HSE06 predicts that a F-on-O substitution neighboring a F-on-O substitution in HfO2 in Pca2_1, no. 29 (charge +1, spin 1/2, on the O site with 3 Hf at a mean 2.10 Å and the O site with 3 Hf at a mean 2.10 Å, about C1 symmetry, nucleus: Hf with 7 O at 2.04 to 2.27 Å, 5.8 Å from the atom with the most spin) (remark: this charge is never the stable one; the electron may be partly the host's own) has a Voronoi spin population of the atom of 0.004 electrons and an integrated d spin density inside the atomic PAW sphere of 0.003 electrons.